Calculated properties

According to harmonic transition-state theory on RPBE//rev-vdW-DF2, the reaction SiH4* → SiH3* + H* on Si-terminated PtSi(011) (axes b < a < c) precovered with 3.8 CH3 per nm² (1.58 nm² cell) (remark: the reactant is unbound in this method, so this means little) has a log10 of the forward rate coefficient in s⁻¹ at 200 °C of 3.7, a log10 of the forward rate coefficient in s⁻¹ at 300 °C of 5.0 and a log10 of the forward rate coefficient in s⁻¹ at 400 °C of 5.9.
According to DFT-PBEsol, Be-Hf codoped zincblende AlN with 8.33% and 8.33% of the cations replaced, respectively (stress-free, one quasi-random Al40Be4Hf4N48 cell) (remark: not checked against measurements) has a total energy relative to the wurtzite structure of 40.9 meV per formula unit.